First-principles data

DD-PBE0 on HSE06 geometries run on 4H-SiC in P63mc, Cl on C's site next to Si on C's site, 4H polytype, charge +2, spin 1/2, on the hexagonal site of C and the quasi-cubic site of C, about Cs symmetry finished: spin population summed over all C atoms = 0.27 electrons, spin population summed over all Cl atoms = 0.02 electrons, spin population summed over all Si atoms = 0.71 electrons